Simulation summary

| Crystal | Symmetry | Functional | Calculated band gap Eg [eV] |
|---|---|---|---|
| BaSrCuScO₃Te | #129 | HSE06+D3 | 2.4 |